crystal	space group	theory	result
NH4TlGe2Cl6	P2_1	r2SCAN+rVV10	ρ 3.34 g/cm^3; cohesive energy 3.22 eV atom⁻¹
VSiO9P2	P-1	r2SCAN+U	E_f -2.57 eV atom⁻¹